Simulation summary

* m-HfO2, C_O-Ti_Hf associate, charge -2, on the O site with 4 Hf at 2.14 to 2.25 Å, atom: Ti with 1 C at 1.91 Å and 6 O at 2.00 to 2.44 Å, part of the defect: r2SCAN ΔSCF (remark: such values missed their lab check, which had only other elements) Ti 2p core-level shift with respect to Ti_Hf in the 0 charge state -2.41 eV, initial-state component of the Ti 2p XPS chemical shift, referenced to titanium substituting for hafnium in the 0 charge state -2.17 eV, Ti 2p XPS shift due to final-state effects (referenced to titanium substituting for hafnium in the 0 charge state) -0.24 eV
* amorphous HfO2 film with TiN(001) top and bottom electrodes, Ti atom (bonded to 5 N at 1.98 to 2.17 Å and 1 F at 2.03 Å; bonded to the added F; in the electrode's outer plane) at interstitial F (1.7 Å into the amorphous HfO2 from the electrode's outer plane) in a stack: r2SCAN ΔSCF (remark: atoms' shifts narrowly missed their lab check; one small model of the interface; the stack has a lower, rebuilt form; includes a wider rearrangement of the stack; atoms move off their sites) ΔBE (Ti 2p, same atom, with defect minus without) -0.07 eV